tetragonal Rb4SSe [P4/mmm, tetragonal], (101)-oriented surface, film thickness 9.0 Å by hybrid DFT (HSE06) => IP 3.46 eV
rhombohedral C4Hf2NbTa [R-3m, rhombohedral], C_i⁰ center, relative to the pure elements, supercell of 32 atoms by hybrid DFT (HSE06) (remark: doubtful: it includes the strain energy of another functional's geometry) => formation enthalpy 4.63 eV
ScCuOS [P4/nmm] by SevenNet-l3i5+D3(BJ) (machine-learned potential) => E_f -1.98 eV per atom
tetragonal Ag3RhZn4 [P4/mmm, tetragonal], (110)-oriented surface, film thickness 8.6 Å by hybrid DFT (HSE06) (remark: doubtful) => average DOS within approximately ±0.2 eV of the Fermi level 0.343 states/eV per atom
chalcopyrite CuGaTe2, (110)-oriented surface, film thickness 6.4 Å by DFT (PBEsol) => avg. NN distance r_NN 2.533 angstrom, film thickness t from the outermost nuclear positions 4.819 angstrom, shortest interatomic contact 2.498 angstrom
orthorhombic Ga3Rh4Sr2Zn [C222, orthorhombic], Tl_Ga center (4-fold site), 1 out of 9 by DFT (r2SCAN) => ΔE_sub 1.13 eV
Al3PAs2 [P63mc], (10-10) surface, 6.9 Å film by r2SCAN+D3(BJ) => IP 5.65 eV
orthorhombic Ag3Ba4Pd [Pmm2, orthorhombic], Au_Pd center, 1 out of 4 by r2SCAN+D3(BJ)-ATM => ΔE_sub -0.43 eV